Simulation summary

PBEsol predicts that Mn substituting for Fe (site 1 of 2) in Fe6GaBi (P-6m2) (1 in 18) has a density of states within about 0.4 eV of the Fermi level of 0.799 states/eV per atom, a spin polarisation near the Fermi level of -13.29 %, a net spin moment of the cell of 39.46 μB and a largest spin moment on one atom of 2.346 μB. PBE predicts that a gallium substitutional on aluminum (GaAl) in C15 Al2Ca (substituted fraction x = 1/16) has a density of states within about 0.4 eV of the Fermi level of 0.499 states/eV per atom. r²SCAN predicts that Co4SrBa3O12 (Pm, no. 6) has a density of states within about 0.4 eV of the Fermi level of 0.371 states/eV per atom, a spin polarisation near the Fermi level of -93.62 % and a largest spin moment on one atom of 0.816 μB. PBE+D3(BJ) predicts that a neutral sulfur interstitial (S_i) in SnNbS2Se2 (P3m1, no. 156) (24-atom supercell) has a density of states within about 0.4 eV of the Fermi level of 0.274 states/eV per atom.